1. amorphous In-Ga-O with In:Ga = 1:1, O atom (bonded to 2 In and 1 Ga; 3.26 Å from the defect) at an O vacancy holding one H (charge +1; as H on metal; the missing O was bonded to 2 In and 1 Ga; nearest metals Ga at 1.7 Å, In at 2.1 Å, In at 2.8 Å, Ga at 3.1 Å and Ga at 3.2 Å): r²SCAN (remark: such values missed their lab check; a learned potential made the glass) ¹⁷O quadrupole coupling C_Q (eQV_zz/h) 5.13 MHz, quadrupolar asymmetry parameter η_Q 0.41
2. amorphous In-Ga-Zn oxide (In:Ga:Zn = 2:1:1), O atom (bonded to 2 In and 1 Zn; 3.31 Å from the defect) at an O vacancy holding two H (charge 0; as two H on metals; the missing O was bonded to 1 In, 1 Ga and 2 Zn; nearest metals In at 1.9 Å, Ga at 2.0 Å, Zn at 2.1 Å, Zn at 2.2 Å and Zn at 3.6 Å): HSE06 on r2SCAN geometries (remark: such values missed their lab check; a learned potential made the glass) ¹⁷O quadrupole coupling C_Q (eQV_zz/h) 4.71 MHz
3. amorphous In-Ga-O with In:Ga = 2:1, O atom (bonded to 2 In and 1 Ga; 2.69 Å from the defect) at interstitial H (charge -1; as H on metal; nearest metals Ga at 1.8 Å, In at 1.8 Å, In at 2.9 Å, Ga at 3.0 Å and Ga at 3.3 Å): r²SCAN (remark: such values missed their lab check; a learned potential made the glass; usually not the lowest form at this charge) ¹⁷O quadrupole coupling C_Q (eQV_zz/h) 4.79 MHz, quadrupolar asymmetry parameter η_Q 0.44
4. underdense amorphous InGaZnO₄ of density 4.75 g/cm³, O atom (bonded to 1 In and 2 Zn; to 2 In and 2 Zn without the defect; 2.21 Å from the defect) at interstitial H (charge -1; as a hydroxyl; nearest metals In at 2.5 Å, Zn at 2.6 Å, In at 2.8 Å, Zn at 2.8 Å and Zn at 2.8 Å): HSE06 on r2SCAN geometries (remark: such values missed their lab check; a learned potential made the glass; metals trap two of the electrons, and in HSE06 such forms are almost never as stable as charge +1; includes a lasting rearrangement of the glass) ¹⁷O quadrupole coupling C_Q (eQV_zz/h) -3.77 MHz
5. In-Ga-Zn oxide (amorphous, 1:3:6 metal atomic ratio), O atom (bonded to 1 Ga and 3 Zn at 1.91 to 2.07 Å), defect-free, quenched sample 2: LAK on r2SCAN geometries (remark: such values missed their lab check; a learned potential made the glass) ¹⁷O quadrupole coupling C_Q (eQV_zz/h) -2.42 MHz
6. In-Ga-Zn oxide (amorphous, 5:1:6 metal atomic ratio), O atom (bonded to 2 In and 1 Ga at 1.84 to 2.14 Å), defect-free, quenched sample 4: LAK on r2SCAN geometries (remark: such values missed their lab check; a learned potential made the glass) ¹⁷O quadrupole coupling C_Q (eQV_zz/h) 4.52 MHz
7. amorphous Ga2O3, O atom (bonded to 3 Ga at 1.84 to 1.94 Å), defect-free, quenched sample 3: r2SCAN with semicore states (remark: such values missed their lab check; a learned potential made the glass) ¹⁷O quadrupole coupling C_Q (eQV_zz/h) 4.05 MHz
8. amorphous In-Ga-Zn oxide (In:Ga:Zn = 10:1:1), O atom (bonded to 3 In and 1 Ga; 3.75 Å from the defect) at interstitial H (charge +1; as a hydroxyl; nearest metals In at 2.6 Å, In at 2.6 Å, In at 3.0 Å, In at 3.1 Å and In at 3.2 Å): HSE06 on r2SCAN geometries (remark: such values missed their lab check; a learned potential made the glass; includes a lasting rearrangement of the glass) ¹⁷O quadrupole coupling C_Q (eQV_zz/h) 1.91 MHz